First-principles data

formula	system	functional	remark	Bader charge of the reacting Cu atom at the transition state [e]	Bader charge of the reacting Ru atom at the transition state [e]	Bader charge of the reacting C atom at the transition state [e]
clean copper (100) surface	reaction Ru(tmm)(CO)3 → Ru(tmm)(CO)2* + CO* (Ru(tmm)(CO)3 = tricarbonyl(trimethylenemethane)ruthenium) at a full inhibitor layer of butanethiol (bound by BuSH → C4H9S* + ½ H2; 5.9 per nm²), less one molecule per cell,, lateral cell area: 1.01 nm²	r2SCAN+rVV10	the reference layer relaxed to a lower form	0.11	0.84	1.19